Computed values

- 2H-PbI2 in P-3m1, -2.4% biaxial strain in the (0001) plane: PBE+D3(BJ) lowest optical phonon frequency at Γ (imaginary shown as negative) 65.06 cm^-1, average high-frequency dielectric constant 6.375, zero-frequency electronic refractive index (directional average) 2.525; vs experiment: unstrained PbI2 (P-3m1): electronic permittivity 5.9 (along c, infrared reflectivity), refractive index 2.7